Simulation summary

At the r2SCAN on r2SCAN+rVV10 geometries level, a C atom (in a molecule with no bond to the surface; bonded to N and 2 C; C-N 1.37 Å, C-C 1.40 to 1.41 Å) of intact adsorbed benzotriazole on a-SiO2 (4.1 OH/nm²) (coverage 0.69 × 10¹⁴ cm⁻²) (remark: one small patch, and a learned potential made the glass; the surface is metastable, as it has a lower form) shows an initial-state Bader charge of C (no core hole) of 0.34 e, a Bader charge on C in the core-hole state, including the charge of the hole of -0.83 e and a change in adsorbate Bader electron population from the ground state to the core-hole state (overestimates electron transfer) of 0.10. At the LAK on r2SCAN geometries level, an O atom (bonded to 1 In, 1 Ga and 2 Zn; 3.58 Å from the defect) at an O vacancy (charge 0; the missing O was bonded to 1 Ga and 2 Zn; nearest metals Ga at 1.6 Å, Zn at 1.7 Å, Zn at 1.8 Å, In at 3.0 Å and Ga at 3.4 Å) in amorphous In-Ga-Zn-O (In:Ga:Zn = 5:1:3) (remark: such values missed their lab check; a learned potential made the glass) shows a ¹⁷O C_Q of -4.10 MHz. According to r2SCAN+rVV10, a gain peak (mostly the twist of NH2 bonded to Mo and Si) in the infrared difference spectrum (after less before, reacting groups only, field normal to the surface, 20 cm-1 line width) of the step Mo(CO)6 → Mo(CO)5* + CO on β-Si3N4(0001) with 6.0 NH2 and 6.0 NH per nm² (1.5 nm² cell) (remark: not checked against measurements; the product may have lower forms) has an infrared intensity per cell of a single line as high as the gain peak of 30 km/mol. According to r2SCAN+rVV10, Hf(MeCp)2Me(OMe) adsorbed on hydroxylated anatase TiO2(001), with 4.7 terminal OH per nm² (not dissociated, surface concentration 0.39E14 cm-2) (remark: the real surface's reconstruction is left out) has a shortest H···O hydrogen-bond distance (surface O-H donor) of 1.40 angstrom, a largest change in d(Hf–O) from the free to the adsorbed molecule of 0.108 angstrom, a largest change in d(Hf–C) from the free to the adsorbed molecule of -0.046 angstrom and a largest change in d(C–O) from the free to the adsorbed molecule of 0.038 angstrom.